Computed values

Calculations on VCdO3Cl (Pnma, orthorhombic) with DFT (r2SCAN) yield a cadmium 4d occupation number per atom of 10, an occupied Cd 4d band center relative to the valence band maximum of -6.12 eV, a vanadium 3d occupation number per atom of 2.9, an occupied V 3d band center relative to the valence band maximum of -3.04 eV, an oxygen 2p occupation number per atom of 4.8 and an occupied O 2p band center relative to the valence band maximum of -2.12 eV.
Calculations on RuCd2MgO6 (P21/c, monoclinic) with DFT (r2SCAN) yield a cadmium 4d occupation number per atom of 9.9, a centre of gravity of the occupied Cd 4d states with respect to the Fermi energy of -7.02 eV, a ruthenium 4d occupation number per atom of 5.4, a centre of gravity of the occupied Ru 4d states with respect to the Fermi energy of -4.77 eV, an oxygen 2p occupation number per atom of 5.1 and a centre of gravity of the occupied O 2p states with respect to the Fermi energy of -2.91 eV.
With DFT (r2SCAN), we obtain for Zn2PuP2 (P-3m1, trigonal) a plutonium 6d occupation number per atom of 2.4, a plutonium 5f occupation number per atom of 5.6, a centre of gravity of the occupied Pu 5f states with respect to the Fermi energy of -1.01 eV, a zinc 3d occupation number per atom of 10, a centre of gravity of the occupied Zn 3d states with respect to the Fermi energy of -8.37 eV and a phosphorus 3p occupation number per atom of 4.2.
With r²SCAN+U, we obtain for VRbCs2F6 (R-3m, rhombohedral) a cesium 5p occupation number per atom of 6.0, an occupied Cs 5p band center relative to the valence band maximum of -8.17 eV, a rubidium 4p occupation number per atom of 6.0, an occupied Rb 4p band center relative to the valence band maximum of -10.29 eV, a vanadium 3d occupation number per atom of 2.9 and an occupied V 3d band center relative to the valence band maximum of -2.33 eV.